Relaxed structures from a DFT study of S at the coincidence interface of Cu(111) with W(110)

They can include metastable forms and reference structures, such as a clean host or a free molecule. Learned potentials proposed many of the starting structures, and made any amorphous part.

A periodic cell (Cu119SW64), relaxed in r2SCAN with the first 36 atoms held:
184
Lattice="0 8.7579 0 -12.641 0 0 0 0.7303 21.6054" pbc="T T T"
W -0.008 2.207 18.65
W -1.585 4.397 18.65
W -0.008 6.586 18.65
W -1.585 8.776 18.65
W -6.326 2.131 18.687
W -9.49 2.154 18.694
W -3.163 2.186 18.675
W -7.908 4.32 18.687
W -4.744 4.343 18.694
W -11.07 4.376 18.675
W -9.49 6.533 18.694
W -6.326 6.51 18.687
W -3.163 6.565 18.675
W -7.908 8.699 18.687
W -4.744 8.722 18.694
W -11.07 8.755 18.675
Cu -0.149 0.766 20.852
Cu -2.719 0.875 20.915
Cu -7.755 1.314 20.92
Cu -1.443 2.955 20.852
Cu -11.514 3.065 20.915
Cu -6.479 3.503 20.92
Cu -0.149 5.145 20.852
Cu -2.719 5.254 20.915
Cu -7.755 5.693 20.92
Cu -1.443 7.334 20.852
Cu -11.514 7.444 20.915
Cu -6.479 7.882 20.92
Cu -10.264 1.044 20.977
Cu -5.219 1.21 20.967
Cu -3.969 3.233 20.977
Cu -9.015 3.4 20.967
Cu -10.264 5.423 20.977
Cu -5.219 5.589 20.967
Cu -3.969 7.612 20.977
Cu -9.015 7.779 20.967
Cu -0.155 1.701 1.346
Cu -1.428 3.889 1.343
Cu -0.154 6.08 1.341
Cu -1.427 8.269 1.342
Cu -2.702 1.734 1.378
Cu -10.241 1.798 1.416
Cu -7.73 1.885 1.435
Cu -5.242 1.852 1.441
Cu -11.519 3.926 1.381
Cu -8.978 4.044 1.44
Cu -3.979 3.983 1.415
Cu -6.489 4.072 1.434
Cu -2.702 6.114 1.376
Cu -10.242 6.176 1.419
Cu -5.243 6.233 1.438
Cu -7.732 6.264 1.43
Cu -11.52 8.304 1.377
Cu -8.98 8.422 1.44
Cu -3.98 8.364 1.416
Cu -6.49 8.452 1.434
Cu -11.526 1.042 3.429
Cu -1.416 1.022 3.412
Cu -2.683 3.225 3.434
Cu -0.152 3.214 3.409
Cu -11.528 5.42 3.432
Cu -1.413 5.4 3.404
Cu -2.681 7.607 3.431
Cu -0.152 7.592 3.407
Cu -8.994 1.089 3.498
Cu -6.478 1.099 3.513
Cu -3.952 1.063 3.468
Cu -10.258 3.255 3.47
Cu -7.733 3.289 3.512
Cu -5.217 3.275 3.502
Cu -3.952 5.439 3.458
Cu -8.993 5.467 3.498
Cu -6.481 5.479 3.507
Cu -10.26 7.635 3.47
Cu -7.736 7.667 3.51
Cu -5.219 7.657 3.499
Cu -10.263 0.324 5.526
Cu -2.658 0.296 5.494
Cu -0.14 0.287 5.478
Cu -11.529 2.487 5.499
Cu -3.926 2.51 5.53
Cu -1.394 2.478 5.474
Cu -10.267 4.702 5.527
Cu -5.202 4.731 5.549
Cu -2.659 4.679 5.485
Cu -0.146 4.665 5.484
Cu -11.531 6.869 5.499
Cu -3.928 6.876 5.505
Cu -1.395 6.852 5.473
Cu -5.198 0.346 5.556
Cu -7.732 0.36 5.576
Cu -8.994 2.537 5.562
Cu -6.467 2.55 5.572
Cu -7.73 4.739 5.578
Cu -8.999 6.913 5.56
Cu -6.469 6.93 5.577
Cu -2.622 1.725 7.533
Cu -2.633 6.107 7.541
Cu -3.888 8.319 7.529
Cu -0.146 1.689 7.573
Cu -10.274 1.776 7.577
Cu -5.184 1.841 7.598
Cu -7.721 1.872 7.644
Cu -11.545 3.906 7.563
Cu -1.397 3.886 7.562
Cu -9.007 4.029 7.61
Cu -3.907 3.989 7.562
Cu -6.457 4.06 7.633
Cu -0.142 6.065 7.569
Cu -10.28 6.154 7.579
Cu -7.728 6.247 7.64
Cu -5.184 6.223 7.614
Cu -11.529 8.289 7.559
Cu -1.369 8.259 7.555
Cu -8.998 8.403 7.61
Cu -6.457 8.438 7.637
Cu -11.478 0.906 9.649
Cu -2.695 3.096 9.629
Cu -10.251 3.263 9.626
Cu -11.496 5.285 9.649
Cu -3.902 5.486 9.625
Cu -2.59 7.426 9.62
Cu -10.233 7.635 9.627
Cu -1.369 0.807 9.706
Cu -9.001 1.249 9.681
Cu -0.125 2.989 9.699
Cu -7.733 3.559 9.74
Cu -5.217 3.55 9.683
Cu -1.392 5.157 9.7
Cu -8.995 5.622 9.679
Cu -0.102 7.376 9.694
Cu -7.718 7.946 9.743
Cu -5.118 7.855 9.668
Cu -6.461 1.391 9.758
Cu -6.442 5.798 9.756
S -3.943 1.119 9.852
W -11.05 2.187 11.912
W -4.735 2.175 11.929
W -9.475 4.343 11.927
W -12.628 4.399 11.921
W -3.145 4.382 11.918
W -7.904 6.514 11.95
W -4.75 6.531 11.935
W -11.056 6.567 11.913
W -1.577 6.587 11.917
W -9.48 8.724 11.926
W -3.169 8.739 11.901
W -12.635 8.78 11.927
W -7.897 2.134 11.956
W -1.551 2.222 11.954
W -6.322 4.327 11.952
W -6.337 8.69 11.976
W -9.482 2.163 14.176
W -6.324 2.156 14.188
W -3.162 2.176 14.166
W -0.001 2.191 14.162
W -7.903 4.343 14.188
W -4.742 4.35 14.176
W -11.06 4.368 14.167
W -1.582 4.385 14.166
W -9.482 6.543 14.177
W -6.321 6.527 14.189
W -3.161 6.56 14.162
W 0.001 6.569 14.163
W -11.06 8.749 14.165
W -7.903 8.721 14.185
W -4.74 8.733 14.175
W -1.58 8.755 14.162
W -11.06 2.179 16.431
W -7.904 2.15 16.447
W -4.742 2.163 16.442
W -1.583 2.191 16.422
W -6.321 4.34 16.449
W -9.482 4.353 16.441
W -3.164 4.369 16.429
W -0.002 4.38 16.422
W -7.904 6.53 16.447
W -4.741 6.543 16.441
W -11.062 6.558 16.43
W -1.583 6.57 16.422
W -9.483 8.731 16.443
W -6.323 8.72 16.448
W -3.162 8.748 16.43
W 0 8.76 16.421

A periodic cell (Cu119SW64), relaxed in r2SCAN with the first 36 atoms held:
184
Lattice="0 8.7579 0 -12.641 0 0 0 0.7303 21.6054" pbc="T T T"
W -0.008 2.207 18.65
W -1.585 4.397 18.65
W -0.008 6.586 18.65
W -1.585 8.776 18.65
W -6.326 2.131 18.687
W -9.49 2.154 18.694
W -3.163 2.186 18.675
W -7.908 4.32 18.687
W -4.744 4.343 18.694
W -11.07 4.376 18.675
W -9.49 6.533 18.694
W -6.326 6.51 18.687
W -3.163 6.565 18.675
W -7.908 8.699 18.687
W -4.744 8.722 18.694
W -11.07 8.755 18.675
Cu -0.149 0.766 20.852
Cu -2.719 0.875 20.915
Cu -7.755 1.314 20.92
Cu -1.443 2.955 20.852
Cu -11.514 3.065 20.915
Cu -6.479 3.503 20.92
Cu -0.149 5.145 20.852
Cu -2.719 5.254 20.915
Cu -7.755 5.693 20.92
Cu -1.443 7.334 20.852
Cu -11.514 7.444 20.915
Cu -6.479 7.882 20.92
Cu -10.264 1.044 20.977
Cu -5.219 1.21 20.967
Cu -3.969 3.233 20.977
Cu -9.015 3.4 20.967
Cu -10.264 5.423 20.977
Cu -5.219 5.589 20.967
Cu -3.969 7.612 20.977
Cu -9.015 7.779 20.967
Cu -0.162 1.718 1.343
Cu -1.435 3.905 1.341
Cu -0.163 6.097 1.344
Cu -1.435 8.285 1.342
Cu -2.71 1.749 1.374
Cu -10.251 1.812 1.417
Cu -7.74 1.9 1.429
Cu -5.251 1.867 1.436
Cu -11.53 3.939 1.375
Cu -3.988 3.999 1.411
Cu -8.985 4.06 1.436
Cu -6.502 4.09 1.428
Cu -2.71 6.128 1.375
Cu -10.251 6.192 1.415
Cu -5.252 6.247 1.435
Cu -7.741 6.279 1.435
Cu -11.529 8.318 1.377
Cu -8.986 8.437 1.44
Cu -3.988 8.377 1.413
Cu -6.5 8.467 1.433
Cu -1.432 1.047 3.405
Cu -11.543 1.065 3.426
Cu -0.168 3.24 3.405
Cu -2.7 3.254 3.424
Cu -11.541 5.442 3.424
Cu -1.432 5.426 3.405
Cu -2.699 7.63 3.427
Cu -0.169 7.615 3.408
Cu -9.006 1.117 3.496
Cu -6.498 1.127 3.506
Cu -3.969 1.087 3.459
Cu -10.266 3.286 3.456
Cu -7.75 3.316 3.51
Cu -5.243 3.307 3.486
Cu -9.009 5.496 3.499
Cu -6.495 5.506 3.511
Cu -3.97 5.465 3.459
Cu -10.274 7.66 3.464
Cu -7.75 7.696 3.515
Cu -5.236 7.68 3.494
Cu -2.689 0.33 5.479
Cu -0.168 0.319 5.471
Cu -10.282 0.359 5.517
Cu -5.229 0.382 5.543
Cu -11.536 2.533 5.464
Cu -1.424 2.515 5.463
Cu -3.968 2.554 5.489
Cu -10.284 4.738 5.523
Cu -2.686 4.715 5.485
Cu -0.168 4.707 5.475
Cu -11.548 6.899 5.486
Cu -3.956 6.92 5.51
Cu -1.427 6.886 5.472
Cu -7.751 0.399 5.582
Cu -9.016 2.574 5.561
Cu -6.491 2.589 5.577
Cu -7.752 4.778 5.577
Cu -5.223 4.762 5.555
Cu -9.018 6.953 5.563
Cu -6.488 6.965 5.581
Cu -2.689 1.791 7.49
Cu -0.153 1.759 7.498
Cu -1.416 3.928 7.548
Cu -11.567 3.962 7.54
Cu -2.671 6.149 7.546
Cu -11.561 8.336 7.54
Cu -1.423 8.329 7.534
Cu -3.947 8.39 7.547
Cu -10.302 1.82 7.57
Cu -7.754 1.912 7.648
Cu -5.213 1.875 7.598
Cu -3.933 4.007 7.557
Cu -9.028 4.069 7.614
Cu -6.483 4.101 7.643
Cu -0.179 6.13 7.558
Cu -10.303 6.198 7.573
Cu -7.755 6.289 7.646
Cu -5.208 6.256 7.611
Cu -9.025 8.448 7.616
Cu -6.487 8.476 7.644
Cu -11.491 0.97 9.616
Cu -3.983 1.127 9.591
Cu -0.14 3.083 9.634
Cu -2.712 3.186 9.597
Cu -10.288 3.296 9.622
Cu -11.52 5.336 9.631
Cu -3.969 5.473 9.62
Cu -2.744 7.475 9.619
Cu -10.277 7.682 9.625
Cu -9.02 1.276 9.695
Cu -6.482 1.368 9.747
Cu -5.202 3.442 9.674
Cu -7.761 3.56 9.743
Cu -1.43 5.247 9.677
Cu -9.031 5.65 9.686
Cu -6.475 5.748 9.739
Cu -0.12 7.398 9.685
Cu -5.206 7.839 9.681
Cu -7.76 7.941 9.749
S -1.506 0.557 10.153
W -4.739 2.146 11.926
W -11.045 2.175 11.913
W -1.57 2.214 11.933
W -9.467 4.337 11.922
W -6.314 4.32 11.944
W -12.634 4.378 11.905
W -3.155 4.357 11.899
W -4.738 6.527 11.922
W -1.576 6.544 11.942
W -11.045 6.554 11.907
W -9.469 8.716 11.938
W -7.89 2.134 11.958
W -7.892 6.508 11.955
W -12.593 8.747 11.979
W -6.314 8.696 11.96
W -3.188 8.725 11.957
W -6.317 2.148 14.185
W -12.636 2.181 14.161
W -9.477 2.16 14.178
W -3.158 2.171 14.162
W -7.897 4.335 14.185
W -4.736 4.345 14.172
W -11.057 4.36 14.162
W -1.578 4.373 14.158
W -9.475 6.532 14.177
W -6.318 6.522 14.185
W -3.162 6.545 14.171
W -12.632 6.556 14.168
W -11.043 8.737 14.187
W -7.898 8.715 14.186
W -4.746 8.723 14.189
W -1.578 8.748 14.178
W -7.901 2.148 16.448
W -11.058 2.178 16.434
W -4.741 2.162 16.444
W -1.581 2.187 16.42
W -9.481 4.349 16.442
W -6.319 4.338 16.446
W -3.16 4.364 16.43
W 0 4.374 16.419
W -7.901 6.526 16.448
W -4.741 6.536 16.444
W -11.059 6.551 16.432
W -1.581 6.565 16.422
W -9.479 8.728 16.444
W -6.321 8.716 16.449
W -3.163 8.744 16.434
W -12.638 8.755 16.424

A periodic cell (Cu119SW64), relaxed in r2SCAN with the first 36 atoms held:
184
Lattice="0 8.7579 0 -12.641 0 0 0 0.7303 21.6054" pbc="T T T"
W -0.008 2.207 18.65
W -1.585 4.397 18.65
W -0.008 6.586 18.65
W -1.585 8.776 18.65
W -6.326 2.131 18.687
W -9.49 2.154 18.694
W -3.163 2.186 18.675
W -7.908 4.32 18.687
W -4.744 4.343 18.694
W -11.07 4.376 18.675
W -9.49 6.533 18.694
W -6.326 6.51 18.687
W -3.163 6.565 18.675
W -7.908 8.699 18.687
W -4.744 8.722 18.694
W -11.07 8.755 18.675
Cu -0.149 0.766 20.852
Cu -2.719 0.875 20.915
Cu -7.755 1.314 20.92
Cu -1.443 2.955 20.852
Cu -11.514 3.065 20.915
Cu -6.479 3.503 20.92
Cu -0.149 5.145 20.852
Cu -2.719 5.254 20.915
Cu -7.755 5.693 20.92
Cu -1.443 7.334 20.852
Cu -11.514 7.444 20.915
Cu -6.479 7.882 20.92
Cu -10.264 1.044 20.977
Cu -5.219 1.21 20.967
Cu -3.969 3.233 20.977
Cu -9.015 3.4 20.967
Cu -10.264 5.423 20.977
Cu -5.219 5.589 20.967
Cu -3.969 7.612 20.977
Cu -9.015 7.779 20.967
Cu -0.141 1.709 1.342
Cu -1.413 3.9 1.343
Cu -0.142 6.087 1.343
Cu -1.414 8.28 1.343
Cu -2.688 1.744 1.378
Cu -10.226 1.805 1.414
Cu -7.714 1.893 1.433
Cu -5.226 1.862 1.444
Cu -11.506 3.933 1.377
Cu -3.964 3.995 1.42
Cu -8.96 4.053 1.434
Cu -6.472 4.082 1.436
Cu -2.687 6.122 1.377
Cu -10.225 6.185 1.415
Cu -5.225 6.24 1.442
Cu -7.714 6.273 1.43
Cu -11.505 8.311 1.374
Cu -8.963 8.431 1.438
Cu -3.965 8.375 1.419
Cu -6.474 8.462 1.433
Cu -1.387 1.038 3.41
Cu -11.498 1.054 3.423
Cu -2.655 3.243 3.432
Cu -0.124 3.227 3.407
Cu -11.496 5.434 3.424
Cu -1.388 5.416 3.411
Cu -2.655 7.622 3.426
Cu -0.122 7.605 3.4
Cu -8.964 1.103 3.497
Cu -6.45 1.115 3.515
Cu -3.924 1.081 3.474
Cu -10.227 3.271 3.459
Cu -7.705 3.305 3.51
Cu -5.189 3.294 3.503
Cu -8.963 5.482 3.497
Cu -6.453 5.498 3.509
Cu -3.923 5.46 3.473
Cu -10.231 7.649 3.465
Cu -7.705 7.684 3.51
Cu -5.192 7.676 3.5
Cu -10.222 0.338 5.522
Cu -2.619 0.315 5.482
Cu -0.094 0.301 5.469
Cu -11.478 2.505 5.485
Cu -3.89 2.541 5.526
Cu -1.352 2.495 5.475
Cu -10.22 4.714 5.523
Cu -2.618 4.703 5.494
Cu -0.092 4.688 5.467
Cu -5.169 4.761 5.546
Cu -11.484 6.882 5.493
Cu -3.891 6.926 5.523
Cu -1.355 6.88 5.469
Cu -7.687 0.38 5.581
Cu -5.16 0.376 5.568
Cu -8.951 2.553 5.556
Cu -6.426 2.576 5.58
Cu -7.685 4.761 5.582
Cu -8.956 6.932 5.556
Cu -6.426 6.957 5.58
Cu -0.062 1.704 7.549
Cu -2.575 1.762 7.508
Cu -1.317 3.924 7.519
Cu -3.876 4.042 7.543
Cu -2.585 6.162 7.535
Cu -1.324 8.304 7.541
Cu -10.212 1.781 7.571
Cu -7.667 1.888 7.639
Cu -5.131 1.886 7.622
Cu -11.48 3.916 7.562
Cu -8.942 4.034 7.606
Cu -0.09 6.096 7.558
Cu -10.225 6.153 7.575
Cu -7.676 6.272 7.64
Cu -5.133 6.272 7.611
Cu -11.473 8.292 7.56
Cu -8.948 8.413 7.607
Cu -3.848 8.41 7.591
Cu -6.393 4.094 7.656
Cu -6.398 8.469 7.656
Cu -3.78 1.238 9.627
Cu -10.152 3.22 9.63
Cu -1.346 5.256 9.645
Cu -3.885 5.649 9.616
Cu -10.166 7.597 9.626
Cu -2.568 7.581 9.619
Cu -1.261 0.799 9.668
Cu -11.402 0.882 9.66
Cu -8.909 1.204 9.66
Cu 0 3.002 9.705
Cu -7.663 3.542 9.733
Cu -5.09 3.545 9.724
Cu -11.425 5.25 9.662
Cu -8.926 5.587 9.664
Cu -0.031 7.361 9.702
Cu -7.657 7.919 9.733
Cu -5.075 7.963 9.729
Cu -6.357 1.415 9.762
Cu -6.374 5.795 9.755
S -2.461 3.168 9.862
W -7.916 2.139 11.946
W -11.069 2.195 11.921
W -1.589 2.178 11.933
W -9.484 4.354 11.924
W -3.168 4.372 11.896
W -7.912 6.516 11.949
W -4.757 6.522 11.932
W -11.064 6.572 11.909
W -1.587 6.575 11.915
W -9.491 8.733 11.92
W -3.19 8.731 11.921
W -0.009 8.774 11.922
W -4.785 2.123 11.968
W -6.336 4.318 11.959
W -12.634 4.407 11.951
W -6.345 8.696 11.96
W -6.332 2.148 14.187
W -9.491 2.165 14.174
W -3.172 2.171 14.17
W -0.004 2.183 14.17
W -7.913 4.341 14.184
W -4.752 4.348 14.177
W -11.071 4.37 14.166
W -1.594 4.37 14.158
W -9.492 6.543 14.175
W -6.332 6.526 14.189
W -3.174 6.545 14.162
W -0.011 6.571 14.164
W -11.069 8.745 14.168
W -7.913 8.72 14.186
W -4.752 8.718 14.185
W -1.591 8.752 14.161
W -7.91 2.15 16.448
W -11.066 2.18 16.431
W -4.749 2.16 16.444
W -1.588 2.188 16.421
W -6.329 4.338 16.448
W -9.488 4.352 16.442
W -3.17 4.365 16.43
W -0.006 4.379 16.422
W -7.909 6.529 16.446
W -4.748 6.537 16.445
W -11.068 6.557 16.431
W -1.59 6.566 16.418
W -9.489 8.73 16.441
W -6.329 8.717 16.448
W -3.168 8.744 16.43
W -0.007 8.756 16.423

A periodic cell (Cu119SW64), relaxed in r2SCAN with the first 36 atoms held:
184
Lattice="0 8.7579 0 -12.641 0 0 0 0.7303 21.6054" pbc="T T T"
W -0.008 2.207 18.65
W -1.585 4.397 18.65
W -0.008 6.586 18.65
W -1.585 8.776 18.65
W -6.326 2.131 18.687
W -9.49 2.154 18.694
W -3.163 2.186 18.675
W -7.908 4.32 18.687
W -4.744 4.343 18.694
W -11.07 4.376 18.675
W -9.49 6.533 18.694
W -6.326 6.51 18.687
W -3.163 6.565 18.675
W -7.908 8.699 18.687
W -4.744 8.722 18.694
W -11.07 8.755 18.675
Cu -0.149 0.766 20.852
Cu -2.719 0.875 20.915
Cu -7.755 1.314 20.92
Cu -1.443 2.955 20.852
Cu -11.514 3.065 20.915
Cu -6.479 3.503 20.92
Cu -0.149 5.145 20.852
Cu -2.719 5.254 20.915
Cu -7.755 5.693 20.92
Cu -1.443 7.334 20.852
Cu -11.514 7.444 20.915
Cu -6.479 7.882 20.92
Cu -10.264 1.044 20.977
Cu -5.219 1.21 20.967
Cu -3.969 3.233 20.977
Cu -9.015 3.4 20.967
Cu -10.264 5.423 20.977
Cu -5.219 5.589 20.967
Cu -3.969 7.612 20.977
Cu -9.015 7.779 20.967
Cu -0.167 1.696 1.344
Cu -1.441 3.886 1.345
Cu -0.166 6.077 1.347
Cu -1.439 8.264 1.341
Cu -2.715 1.728 1.375
Cu -10.259 1.793 1.42
Cu -5.258 1.847 1.435
Cu -7.748 1.88 1.433
Cu -11.534 3.921 1.378
Cu -8.995 4.04 1.442
Cu -3.993 3.979 1.414
Cu -6.506 4.067 1.432
Cu -2.716 6.106 1.375
Cu -10.256 6.172 1.422
Cu -5.258 6.223 1.433
Cu -7.747 6.257 1.433
Cu -11.534 8.3 1.381
Cu -8.995 8.418 1.438
Cu -6.506 8.447 1.43
Cu -3.994 8.359 1.413
Cu -11.557 1.033 3.436
Cu -1.441 1.014 3.409
Cu -2.709 3.217 3.431
Cu -0.18 3.207 3.41
Cu -11.555 5.412 3.437
Cu -1.442 5.395 3.409
Cu -2.707 7.597 3.425
Cu -0.181 7.586 3.412
Cu -9.024 1.08 3.497
Cu -6.506 1.089 3.506
Cu -3.977 1.052 3.462
Cu -10.289 3.248 3.469
Cu -7.762 3.279 3.511
Cu -5.245 3.265 3.492
Cu -3.979 5.43 3.465
Cu -9.02 5.459 3.503
Cu -6.505 5.465 3.511
Cu -10.286 7.626 3.471
Cu -5.246 7.639 3.482
Cu -7.764 7.659 3.505
Cu -10.31 0.314 5.53
Cu -5.236 0.308 5.525
Cu -2.695 0.282 5.489
Cu -0.193 0.278 5.488
Cu -11.572 2.482 5.498
Cu -3.964 2.489 5.512
Cu -1.44 2.465 5.483
Cu -10.305 4.694 5.531
Cu -2.694 4.665 5.485
Cu -0.191 4.656 5.486
Cu -1.445 6.844 5.485
Cu -11.575 6.861 5.499
Cu -3.964 6.872 5.509
Cu -7.776 0.348 5.571
Cu -9.042 2.526 5.557
Cu -6.504 2.532 5.567
Cu -7.768 4.723 5.578
Cu -5.235 4.705 5.557
Cu -9.036 6.903 5.563
Cu -6.51 6.915 5.563
Cu -5.212 1.758 7.544
Cu -3.935 3.924 7.541
Cu -2.683 1.697 7.56
Cu -0.201 1.682 7.565
Cu -10.332 1.777 7.579
Cu -7.782 1.856 7.627
Cu -11.598 3.91 7.558
Cu -1.451 3.865 7.582
Cu -9.053 4.026 7.615
Cu -6.498 4.021 7.628
Cu -2.706 6.076 7.562
Cu -0.213 6.061 7.567
Cu -10.338 6.161 7.578
Cu -7.779 6.228 7.636
Cu -5.236 6.2 7.588
Cu -1.449 8.238 7.578
Cu -11.602 8.288 7.561
Cu -3.95 8.311 7.556
Cu -9.058 8.399 7.611
Cu -6.515 8.415 7.625
Cu -11.561 0.939 9.636
Cu -3.932 0.947 9.596
Cu -10.331 3.308 9.635
Cu -11.579 5.324 9.629
Cu -4.029 5.343 9.61
Cu -10.322 7.684 9.629
Cu -1.461 0.779 9.705
Cu -9.061 1.29 9.692
Cu -6.479 1.322 9.691
Cu -2.724 3.041 9.676
Cu -0.176 3.007 9.687
Cu -1.482 5.163 9.709
Cu -9.079 5.662 9.693
Cu -6.554 5.792 9.739
Cu -2.754 7.386 9.674
Cu -0.193 7.386 9.688
Cu -5.242 7.765 9.655
Cu -7.806 7.961 9.749
Cu -7.841 3.56 9.751
S -5.37 3.442 9.902
W -11.044 2.177 11.914
W -4.729 2.161 11.902
W -1.557 2.214 11.929
W -9.459 4.34 11.936
W -12.615 4.394 11.915
W -11.039 6.556 11.911
W -4.704 6.56 11.926
W -1.548 6.594 11.929
W -9.465 8.72 11.926
W -6.305 8.716 11.944
W -12.619 8.774 11.921
W -3.14 8.767 11.91
W -7.891 2.127 11.97
W -6.311 4.357 11.971
W -3.108 4.406 11.951
W -7.887 6.52 11.952
W -12.629 2.191 14.16
W -9.471 2.163 14.176
W -6.307 2.16 14.18
W -3.151 2.181 14.164
W -7.898 4.349 14.193
W -11.051 4.367 14.166
W -4.729 4.358 14.177
W -1.572 4.383 14.162
W -9.472 6.545 14.179
W -6.312 6.537 14.185
W -12.629 6.569 14.163
W -3.151 6.57 14.172
W -11.049 8.747 14.166
W -7.89 8.721 14.185
W -4.729 8.742 14.167
W -1.57 8.762 14.163
W -11.056 2.179 16.431
W -7.899 2.152 16.448
W -4.735 2.166 16.44
W -1.576 2.193 16.422
W -6.316 4.343 16.447
W -12.635 4.381 16.422
W -9.477 4.352 16.443
W -3.157 4.371 16.432
W -7.896 6.532 16.449
W -4.737 6.546 16.439
W -11.055 6.559 16.43
W -1.578 6.571 16.423
W -9.476 8.732 16.441
W -6.314 8.723 16.445
W -12.636 8.759 16.421
W -3.158 8.751 16.432

A periodic cell (Cu119SW64), relaxed in r2SCAN with the first 36 atoms held:
184
Lattice="0 8.7579 0 -12.641 0 0 0 0.7303 21.6054" pbc="T T T"
W -0.008 2.207 18.65
W -1.585 4.397 18.65
W -0.008 6.586 18.65
W -1.585 8.776 18.65
W -6.326 2.131 18.687
W -9.49 2.154 18.694
W -3.163 2.186 18.675
W -7.908 4.32 18.687
W -4.744 4.343 18.694
W -11.07 4.376 18.675
W -9.49 6.533 18.694
W -6.326 6.51 18.687
W -3.163 6.565 18.675
W -7.908 8.699 18.687
W -4.744 8.722 18.694
W -11.07 8.755 18.675
Cu -0.149 0.766 20.852
Cu -2.719 0.875 20.915
Cu -7.755 1.314 20.92
Cu -1.443 2.955 20.852
Cu -11.514 3.065 20.915
Cu -6.479 3.503 20.92
Cu -0.149 5.145 20.852
Cu -2.719 5.254 20.915
Cu -7.755 5.693 20.92
Cu -1.443 7.334 20.852
Cu -11.514 7.444 20.915
Cu -6.479 7.882 20.92
Cu -10.264 1.044 20.977
Cu -5.219 1.21 20.967
Cu -3.969 3.233 20.977
Cu -9.015 3.4 20.967
Cu -10.264 5.423 20.977
Cu -5.219 5.589 20.967
Cu -3.969 7.612 20.977
Cu -9.015 7.779 20.967
Cu -0.161 1.7 1.344
Cu -1.432 3.889 1.346
Cu -0.161 6.078 1.346
Cu -1.432 8.267 1.342
Cu -2.708 1.732 1.377
Cu -10.25 1.796 1.419
Cu -5.25 1.849 1.435
Cu -7.74 1.88 1.432
Cu -11.527 3.923 1.381
Cu -8.987 4.04 1.438
Cu -3.987 3.982 1.414
Cu -6.498 4.068 1.428
Cu -2.707 6.111 1.374
Cu -10.25 6.174 1.415
Cu -5.25 6.229 1.435
Cu -7.739 6.261 1.43
Cu -11.528 8.302 1.378
Cu -8.987 8.42 1.439
Cu -6.498 8.448 1.43
Cu -3.986 8.361 1.415
Cu -11.544 1.036 3.432
Cu -1.428 1.02 3.41
Cu -2.695 3.224 3.429
Cu -0.167 3.21 3.415
Cu -11.542 5.416 3.433
Cu -1.428 5.4 3.411
Cu -2.692 7.601 3.428
Cu -0.167 7.591 3.411
Cu -9.009 1.083 3.497
Cu -6.492 1.093 3.503
Cu -3.964 1.057 3.464
Cu -10.274 3.251 3.467
Cu -7.747 3.281 3.507
Cu -5.232 3.269 3.492
Cu -3.962 5.437 3.46
Cu -9.01 5.463 3.493
Cu -6.492 5.467 3.495
Cu -10.276 7.628 3.465
Cu -5.23 7.648 3.492
Cu -7.748 7.662 3.506
Cu -10.289 0.315 5.524
Cu -5.215 0.332 5.541
Cu -2.677 0.291 5.491
Cu -0.169 0.285 5.484
Cu -11.551 2.484 5.498
Cu -3.942 2.503 5.508
Cu -1.422 2.472 5.484
Cu -10.286 4.695 5.526
Cu -5.213 4.715 5.539
Cu -2.678 4.672 5.492
Cu -0.169 4.663 5.485
Cu -11.553 6.864 5.497
Cu -6.483 6.9 5.548
Cu -3.94 6.88 5.516
Cu -1.422 6.853 5.484
Cu -7.749 0.35 5.564
Cu -9.018 2.528 5.551
Cu -6.484 2.54 5.571
Cu -7.753 4.731 5.563
Cu -9.021 6.908 5.555
Cu -2.666 1.718 7.557
Cu -0.176 1.69 7.57
Cu -10.305 1.779 7.575
Cu -7.753 1.837 7.619
Cu -5.194 1.801 7.575
Cu -11.572 3.912 7.558
Cu -1.417 3.877 7.571
Cu -9.024 4.013 7.605
Cu -6.481 4.048 7.613
Cu -3.927 3.952 7.561
Cu -2.661 6.093 7.558
Cu -0.176 6.068 7.568
Cu -10.308 6.152 7.572
Cu -7.757 6.234 7.623
Cu -5.2 6.193 7.589
Cu -11.57 8.288 7.558
Cu -3.93 8.332 7.566
Cu -1.417 8.256 7.571
Cu -9.022 8.406 7.605
Cu -6.477 8.381 7.577
Cu -11.55 0.917 9.647
Cu -3.898 1.021 9.61
Cu -10.293 3.275 9.626
Cu -5.17 3.412 9.647
Cu -11.535 5.304 9.639
Cu -3.945 5.42 9.622
Cu -10.278 7.655 9.623
Cu -5.19 7.722 9.628
Cu -1.417 0.804 9.703
Cu -9.09 1.225 9.674
Cu -0.156 3.008 9.692
Cu -2.695 3.084 9.651
Cu -7.794 3.552 9.735
Cu -1.434 5.19 9.694
Cu -9.045 5.614 9.677
Cu -6.476 5.678 9.715
Cu -0.153 7.385 9.69
Cu -2.704 7.465 9.65
Cu -7.769 7.859 9.694
S -6.438 1.566 10.138
W -11.047 2.184 11.919
W -1.568 2.211 11.93
W -9.475 4.346 11.926
W -12.627 4.395 11.923
W -3.142 4.381 11.913
W -7.887 6.526 11.941
W -4.729 6.549 11.913
W -11.05 6.563 11.907
W -1.566 6.587 11.921
W -9.47 8.721 11.932
W -6.31 8.701 11.95
W -12.628 8.769 11.926
W -3.145 8.76 11.919
W -7.925 2.159 12.004
W -4.702 2.178 11.959
W -6.305 4.362 11.961
W -12.637 2.19 14.161
W -9.49 2.168 14.194
W -6.315 2.158 14.195
W -3.151 2.183 14.177
W -7.901 4.348 14.19
W -11.057 4.372 14.167
W -4.732 4.36 14.178
W -1.575 4.383 14.162
W -9.476 6.544 14.173
W -6.315 6.534 14.178
W -12.634 6.569 14.162
W -3.157 6.561 14.163
W -11.057 8.746 14.168
W -7.896 8.724 14.184
W -4.737 8.735 14.172
W -1.576 8.758 14.163
W -11.059 2.179 16.434
W -4.738 2.164 16.443
W -1.579 2.192 16.423
W -6.319 4.343 16.447
W -12.639 4.381 16.422
W -9.479 4.356 16.443
W -3.162 4.372 16.433
W -7.899 6.532 16.445
W -4.74 6.544 16.44
W -11.058 6.558 16.43
W -1.58 6.57 16.421
W -9.482 8.73 16.445
W -6.319 8.721 16.445
W -3.16 8.747 16.433
W -12.639 8.759 16.422
W -7.902 2.152 16.45
